Simulation summary

Formula, Symmetry, Functional, Remark, Result
alpha-LiGaO2, R-3m, PET-OMAD-S (machine-learned potential), -, G_Hill 75.29 GPa; Young's modulus (Voigt–Reuss–Hill average) 189.5 GPa; elastic stiffness c11 325.9 GPa; elastic stiffness c12 97.94 GPa; elastic stiffness c13 37.58 GPa; elastic stiffness c33 218.4 GPa
2H-copper indium oxide, No. 194, PET-OMAD-S (machine-learned potential), -, G_Hill 31.57 GPa; Young's modulus (Voigt–Reuss–Hill average) 87.73 GPa; elastic stiffness c11 176.2 GPa; elastic stiffness c12 80.09 GPa; elastic stiffness c13 101.7 GPa; elastic stiffness c33 331.7 GPa
AlInN2, Cm, PBEsol, -, G_Hill 78.58 GPa; Young's modulus (Voigt–Reuss–Hill average) 203.4 GPa; maximum zone-centre vibrational frequency of the computational cell 698.5 cm^-1; ΔE_mix vs. P63mc InN and P63mc AlN 74.91 meV per atom; Poisson's ratio (Hill) 0.294; empirically predicted hardness H_V 11.87 GPa
AlBN2, No. 115, PET-OMAD-S (machine-learned potential), -, G_Hill 165.2 GPa; Young's modulus (Voigt–Reuss–Hill average) 409.5 GPa; maximum zone-centre vibrational frequency of the computational cell 919.7 cm^-1; Poisson's ratio (Hill) 0.239; polycrystalline longitudinal elastic wave velocity v_l 11.93 km s⁻¹; transverse elastic wave velocity in the polycrystal 6.984 km s⁻¹
Cs3Bi (cesium bismuthide), No. 225, PBEsol, -, G_Hill 5.04 GPa; Young's modulus (Voigt–Reuss–Hill average) 13.02 GPa; elastic stiffness c11 12.63 GPa; elastic stiffness c12 9.36 GPa; elastic stiffness c44 10.21 GPa
ZrTiNi2Sn2, P-4m2, PET-OMAD-S (machine-learned potential), -, G_Hill 69.27 GPa; Young's modulus (Voigt–Reuss–Hill average) 174.4 GPa; maximum zone-centre vibrational frequency of the computational cell 259.8 cm^-1; ΔE_mix vs. F-43m TiNiSn and F-43m ZrNiSn 15.79 meV per atom; Poisson's ratio (Hill) 0.259; polycrystalline longitudinal elastic wave velocity v_l 5.265 km s⁻¹
AlNbC2, No. 156, PET-OMat-S (machine-learned potential), doubtful, G_Hill 88.37 GPa; Young's modulus (Voigt–Reuss–Hill average) 230.4 GPa; elastic stiffness c11 313.6 GPa; elastic stiffness c12 195.7 GPa; elastic stiffness c13 96.10 GPa; elastic stiffness c33 357.9 GPa
CsRbPdC2, P3m1, PBEsol, -, G_Hill 13.53 GPa; Young's modulus (Voigt–Reuss–Hill average) 35.81 GPa; maximum zone-centre vibrational frequency of the computational cell 1828 cm^-1; ΔE_mix vs. P-3m1 Rb2PdC2 and P-3m1 Cs2PdC2 5.988 meV per atom; Poisson's ratio (Hill) 0.323